{"compound": "Sn", "space_group": "Imma", "system": "biaxially strained by -1.5% in the (001) plane", "method": "GGA-PBEsol", "longest distance from Sn to its first shell of neighbours [Å]": 3.469, "strain normal to the (001) plane [%]": 0.678}
{"compound": "Si3C2Ge", "space_group": "P3m1", "system": "at 6 GPa", "method": "MS2", "calculated band gap [eV]": 0.0}
{"compound": "Na2HCl", "space_group": "R-3m", "method": "GGA-PBEsol", "calculated smallest direct gap [eV]": 3.981}
{"compound": "zinc-blende ZnS", "space_group": "F-43m", "measured": "static permittivity 7.9 (sphalerite, above 1 MHz)", "method": "GGA-PBE", "static permittivity": 9}